DFT results

crystal & theory & remark & log10 of the forward rate constant in s⁻¹ (200 °C) & log10 of the forward rate constant in s⁻¹ (300 °C) & log10 of the forward rate constant in s⁻¹ (400 °C) & log10 of the backward rate constant in s⁻¹ (300 °C, per site at unit coverages) \\
\hline
NH2* dissociation to NH* + H* at the (0001) surface of ruthenium & harmonic transition-state theory on r²SCAN+rVV10//rev-vdW-DF2 & the same calculation in rev-vdW-DF2 missed its lab check on barriers & 7.2 & 8.2 & 9.0 & 0.6 \\
COOH* dissociation to CO2* + H* at the (110) surface of molybdenum & harmonic transition-state theory on RPBE//rev-vdW-DF2 & - & 5.8 & 7.0 & 7.9 & 0.6 \\